Formula	System	Theory	Remark	Result
β-Si3N4(0001) with 6.0 NH2 and 6.0 NH per nm²	reaction N-H* + AlEt3 → N-AlEt2* + C2H6 (first ligand exchange), 1.50 nm² cell	rev-vdW-DF2//r2SCAN+rVV10	r2SCAN+rVV10 missed its lab check on barriers	E_a from the adsorbed state 1.10 eV; ΔE_TS with reactants at infinite separation as reference -0.32 eV; reverse barrier from the adsorbed products 1.24 eV
adsorbate-free Si(001)-(2×1) strained biaxially by −1.5% in the surface plane	reaction SiH2Cl2(g) → SiHCl2* + H* (dissociative adsorption) at the two atoms of one dimer (bare Si and bare Si), surface cell area 2.29 nm²	RPBE//r2SCAN+rVV10	r2SCAN+rVV10 missed its lab check on barriers	E_a from the adsorbed state 0.21 eV; ΔE_TS with reactants at infinite separation as reference 0.40 eV; activation energy of the reverse reaction 2.00 eV; maximum uphill energy along the reaction pathway, from any state to any later one 0.40 eV
amorphous SiO2 surface bearing 4.1 OH per square nanometre	etch step (*O)SiF3 + HF(g) + HF(g) → *OH + HF(g) + SiF4(g) (HF breaking the last Si-O back bond, with a second HF as the proton's relay; once the site has reacted with 1 HF), reactant-state bonds at one Si centre: r(Si–F) = 1.56/1.57/1.57 Å, r(Si–O) = 1.59 Å, cell area = 1.45 nm²	HSE06-D3(BJ)//r2SCAN+rVV10	r2SCAN+rVV10 missed its lab check on barriers; one patch of a glass that a learned potential made; one site of one small amorphous model; the surface is metastable, as it has a lower form	E_a from the adsorbed state 1.50 eV; saddle-point energy relative to the separated reactants 0.27 eV; reverse barrier from the adsorbed products 1.21 eV
strained Si0.5Ge0.5(001)-(2×1):H, lattice-matched in plane to Si (strain −2.0%)	reaction PH3(g) + H* → PH2* + H2(g) (exchange with a surface group; the two bonds swap partners) at a surface Si atom, surface cell area 2.36 nm²	r2SCAN+rVV10	not checked against measurements; one random arrangement of the alloy	E_a from the adsorbed state 2.11 eV; ΔE_TS with reactants at infinite separation as reference 1.89 eV; reverse barrier from the adsorbed products 2.20 eV; maximum uphill energy along the full pathway through desorption, from any state to any later one 2.11 eV
a-Al2O3 slab with 7.2 surface OH per nm²	reaction C5H9O2* + H* → tBuCOOH at a full inhibitor layer of pivalic acid (bound by tBuCOOH + OH* → C5H9O2* + H2O; 3.6 per nm²), 1.11 nm² surface unit cell	r2SCAN+rVV10	this method missed its lab check on layers' densities and losses; one patch of a glass that a learned potential made; the slab has a lower form	energy barrier 0.98 eV; energy of reaction to the adsorbed products 0.55 eV; reaction energy ΔE, products fully separated 1.66 eV; by-product desorption energy 1.12 eV
hydroxylated monoclinic HfO2(-111), with 2.3 terminal OH and 2.3 bridging OH per nm²	reaction O-H* + Ru(EtCp)(dmpd) → O-Ru(EtCp)* + Hdmpd (first ligand exchange; dmpd = 2,4-dimethylpentadienyl), 1.31 nm² cell	r2SCAN+rVV10	this method missed its lab check on barriers; the saddle may be that of another motion	E_a from the adsorbed state 1.34 eV; ΔE_TS with reactants at infinite separation as reference 0.23 eV; reverse barrier from the adsorbed products 0.78 eV; maximum uphill energy along the full pathway through desorption, from any state to any later one 2.34 eV